First-principles data

## Y2Ni2Sn in P4/mbm
DFT (r2SCAN) results
colour CIELAB (L*): 78
colour CIELAB (a*): 4
colour CIELAB (b*): 0.00
colour CIELAB (C*): 4

## Hf4CuGa in No. 124
DFT (r2SCAN) results
colour CIELAB (L*): 76
colour CIELAB (a*): 1
colour CIELAB (b*): 5
colour CIELAB (C*): 5

## TiV3Ga2C2 in No. 156
DFT (r2SCAN) results
colour CIELAB (L*): 76
colour CIELAB (a*): -2
colour CIELAB (b*): -1
colour CIELAB (C*): 2

## TaNi2TeSe in No. 62
r2SCAN+rVV10 results
colour CIELAB (L*): 73
colour CIELAB (a*): 3
colour CIELAB (b*): 3
colour CIELAB (C*): 4

## Sr2Cu3Ga4Ge in No. 115
DFT (r2SCAN) results
colour CIELAB (L*): 82
colour CIELAB (a*): 0.00
colour CIELAB (b*): 10
colour CIELAB (C*): 10

## ZrMnNi in No. 74
DFT (r2SCAN) results
colour CIELAB (L*): 80
colour CIELAB (a*): -3
colour CIELAB (b*): 4
colour CIELAB (C*): 5

## Pd8GaAl2 in No. 71
DFT (r2SCAN) results
colour CIELAB (L*): 83
colour CIELAB (a*): -1
colour CIELAB (b*): 2
colour CIELAB (C*): 2

## ordered Y2Mg0.5Zn0.5Al in No. 166
DFT (r2SCAN) results
colour CIELAB (L*): 80
colour CIELAB (a*): 2
colour CIELAB (b*): 0.00
colour CIELAB (C*): 2

## La2Pt2GeAs in No. 187
DFT (r2SCAN) results
colour CIELAB (L*): 66
colour CIELAB (a*): 14
colour CIELAB (b*): 0.00
colour CIELAB (C*): 14

## Sr4Tl2N in No. 141
DFT (r2SCAN) results
colour CIELAB (L*): 75
colour CIELAB (a*): 2
colour CIELAB (b*): 4
colour CIELAB (C*): 4

## TmAgSi in P-62m
DFT (r2SCAN) results
colour CIELAB (L*): 74
colour CIELAB (a*): 0.00
colour CIELAB (b*): -1
colour CIELAB (C*): 1

## Ca5Pd6Ge6 in No. 229
DFT (r2SCAN) results
colour CIELAB (L*): 75
colour CIELAB (a*): -11
colour CIELAB (b*): 6
colour CIELAB (C*): 12

## Sc5Ru6Sn in Cmmm
DFT (r2SCAN) results
colour CIELAB (L*): 70
colour CIELAB (a*): -3
colour CIELAB (b*): -3
colour CIELAB (C*): 4

## TiNiIrZn in No. 119
DFT (r2SCAN) results
colour CIELAB (L*): 79
colour CIELAB (a*): 0.00
colour CIELAB (b*): 1
colour CIELAB (C*): 1

## TiCoPdAl in No. 216
DFT (r2SCAN) results
colour CIELAB (L*): 75
colour CIELAB (a*): 2
colour CIELAB (b*): 0.00
colour CIELAB (C*): 2

## Sr3Ga2Al3 in No. 194
DFT (r2SCAN) results
colour CIELAB (L*): 79
colour CIELAB (a*): -1
colour CIELAB (b*): 3
colour CIELAB (C*): 3

## La4Ir2Pt in No. 122
DFT (r2SCAN) results
colour CIELAB (L*): 72
colour CIELAB (a*): 2
colour CIELAB (b*): -8
colour CIELAB (C*): 8

## C49 ZrSi2
DFT (r2SCAN) results
colour CIELAB (L*): 78
colour CIELAB (a*): -1
colour CIELAB (b*): 1
colour CIELAB (C*): 2

## BaMgAlSi2 in No. 119
DFT (r2SCAN) results
colour CIELAB (L*): 75
colour CIELAB (a*): 0.00
colour CIELAB (b*): -4
colour CIELAB (C*): 5

## CrMnGaC in R3m
DFT (r2SCAN) results
colour CIELAB (L*): 79
colour CIELAB (a*): 2
colour CIELAB (b*): 4
colour CIELAB (C*): 5

## LaPt3Sn in No. 107
DFT (r2SCAN) results
colour CIELAB (L*): 78
colour CIELAB (a*): -1
colour CIELAB (b*): 5
colour CIELAB (C*): 5

## Hf3Pd2N in No. 65
DFT (r2SCAN) results
colour CIELAB (L*): 78
colour CIELAB (a*): 1
colour CIELAB (b*): 3
colour CIELAB (C*): 3

## Y6AsS5 in No. 12
DFT (r2SCAN) results
colour CIELAB (L*): 80
colour CIELAB (a*): 7
colour CIELAB (b*): 77
colour CIELAB (C*): 78

## La2PdGa8 in No. 123
DFT (r2SCAN) results
colour CIELAB (L*): 87
colour CIELAB (a*): -2
colour CIELAB (b*): 1
colour CIELAB (C*): 2